Calculated properties

Cu host with Ba solute at T = 600 K | DFT-r2SCAN | intergranular segregation free energy: -2.27 eV | lowest site segregation energy ΔE_seg: -2.83 eV | volume misfit of the solute atom: 25.4 Å³
L12 Zr3Al | DFT-r2SCAN | net spin moment: 0.0 Bohr magnetons per atom